- tetragonal Ca$_{2}$Pb$_{3}$Bi$_{2}$O$_{2}$ (P$\bar{4}$m2, No. 115): vdW-DF-cx density of states within about 0.2 eV of the Fermi energy 0.058 states/eV per atom, shear modulus (VRH average) 19.59 GPa, isotropic Young's modulus in the Voigt–Reuss–Hill (VRH) scheme 52.24 GPa, C$_{11}$ 89.35 GPa, C$_{12}$ 52.98 GPa, C$_{13}$ 36.93 GPa
- trigonal CdHgZn$_{2}$Se$_{4}$ (P3m1, No. 156), under +4.5% shear between [11$\bar{2}$0] and [1$\bar{1}$00]: PET-OMAD-S (machine-learned potential) wavenumber of the lowest-lying optical phonon at the Brillouin zone centre (negative if imaginary) 21.10 cm⁻¹